Calculated properties

compound	symmetry	functional	result
MgZr4Ir5	P4/mmm, #123	r²SCAN	average Bader volume of Mg 5.3 Å^3; average Bader volume of Zr 12.4 Å^3; average Bader volume of Ir 23.7 Å^3
Ag3S2Br2	C2/m, #12	r²SCAN	average Bader volume of Ag 19.6 Å^3; average Bader volume of S 21.5 Å^3; average Bader volume of Br 29.1 Å^3
La3Ni4Zn4	Immm, #71	r²SCAN	average Bader volume of La 21.5 Å^3; average Bader volume of Ni 17.9 Å^3; average Bader volume of Zn 16.4 Å^3
CaB12H12	C2/c, #15	r²SCAN	average Bader volume of Ca 13.4 Å^3; average Bader volume of B 6.6 Å^3; average Bader volume of H 10.4 Å^3